According to DFT-PBEsol, Zr3N [P6322] (remark: doubtful: the average over energy may be far from the value at the Fermi level itself, and can even change the other way) has a D(E) averaged from about 0.2 eV below to about 0.2 eV above E$_{F}$ of 0.695 states/eV per atom.
According to LDA (VWN), ZrNiCuAl [P63mc] has a D(E) averaged from about 0.2 eV below to about 0.2 eV above E$_{F}$ of 0.611 states/eV per atom.